compound, space group, system, theory, remark, result
Ge, -, Nb_Ge defect, hybrid DFT (HSE06), an unsure finite-size correction; this method missed its lab check on levels, no-phonon line energy for electron trapping by the defect in charge state 0 0.59 eV
Al4Sb3As, P-43m, "Fe on Al's site, an ordered alloy", hybrid DFT (HSE06), this method missed its lab check on levels, no-phonon line energy for electron trapping by the defect in charge state 0 1.05 eV; reorganisation energy λ for electron capture by a centre of charge 0 0.09 eV; vertical emission energy for radiative electron capture by the 0 state 0.96 eV; luminescence band width at room temperature for capture of an electron by the defect with charge 0 0.16 eV